We ran LDA on the (11-20) surface of ilmenite-type ZnGeO3 (space group R-3) (5.0 Å film) and found that its IP is 7.38 eV.
When the (0001) surface of InGaO3 (space group R-3) (18.8 Å film) is calculated with PBEsol, the IP is 6.25 eV.